{"formula": "triclinic OsCuF6", "sg": "P-1", "xc": "r2SCAN+U", "bulk elastic modulus [GPa]": 34}
{"formula": "monoclinic Nb3TiTe3I5", "sg": "Cm", "xc": "r2SCAN+rVV10", "bulk elastic modulus [GPa]": 44}
{"formula": "monoclinic Ti2Zr2LaBa3N8", "sg": "C2/m", "xc": "r2SCAN+rVV10", "bulk elastic modulus [GPa]": 125}
{"formula": "monoclinic TiMgLi2O4", "sg": "Pc", "xc": "r²SCAN", "bulk elastic modulus [GPa]": 79}